DFT results

[rev-vdW-DF2] carbon-depositing step CNH* → NH* + C* on aluminum-terminated Ni₂Al₃(10-11): carbon-nitrogen distance in the activated complex (bond being broken) = 2.26 angstrom, magnitude of the TS imaginary frequency with the slab atoms held fixed = 271 cm^-1, net Bader charge of the adsorbate at the transition state = -3.58 e, E_ZPE(TS) − E_ZPE(IS) = -0.06 eV
[rev-vdW-DF2] CH₃NC(CH)N* → CH₃NCCH* + N* step on the (101) face of Al/Cu-terminated θ-CuAl₂ (remark: the surface itself rearranges): carbon-nitrogen distance in the activated complex (bond being broken) = 2.15 angstrom, magnitude of the TS imaginary frequency with the slab atoms held fixed = 311 cm^-1, net Bader charge of the adsorbate at the transition state = -3.31 e, E_ZPE(TS) − E_ZPE(IS) = -0.10 eV